DFT results

PBEsol gives wurtzite Al0.75Sc0.25N with 2.08% Mg and 2.08% Hf on the cation sublattice (cell and ions relaxed to zero stress, single Al34Sc12HfMgN48 SQS cell) (remark: the same calculation in r2SCAN+rVV10 missed its lab check) an electromechanical coupling coefficient k_t² of 18.6 %.